Calculated properties

The reaction O-TaCl4* + BEt3 → O-TaEtCl3* + BEt2Cl (ligand swap with a co-reactant; following O-H* + TaCl5 → O-TaCl4* + HCl; the grafted Ta is bonded to one O and one OH of the surface) on OH-terminated α-cristobalite SiO2(101), 4.9 single SiOH/nm² (1.63 nm² supercell) was studied in r2SCAN+rVV10, where its TS distance between the Ta and C atoms that become bonded equals 2.28 Å, its TS distance between the B and Cl atoms that become bonded equals 1.91 Å, its TS bond length of the C–B bond that is cleaved equals 2.24 Å, its TS bond length of the Ta–Cl bond that is cleaved equals 2.58 Å and its lower bound on the TS imaginary frequency equals 142 1/cm.